{"compound": "tetragonal Pb3Hf2O7", "space_group": "I4/mmm, tetragonal", "method": "MACE-MPA-0 (machine-learned potential)", "lowest optical phonon at the zone centre (negative if imaginary) [cm⁻¹]": -90.71}
{"compound": "hexagonal CoPd", "space_group": "P-6m2, hexagonal", "system": "using the CoCu cell parameters", "method": "DFT-PBEsol", "computed band gap [eV]": 0.0, "observed": "unstrained Pd0.5Co0.5 (alloy): band gap 0 eV (metallic, no gap)"}
{"compound": "W3MoFe8", "space_group": "P3m1", "system": "+2% biaxial strain in the (10-10) plane", "method": "EAM (force field)", "volume [Å³/atom]": 13}
{"compound": "hexagonal YAgO2", "space_group": "P63/mmc, hexagonal", "system": "(0001)-plane biaxial strain: +3.6%", "method": "DFT-PBE", "static permittivity": 13}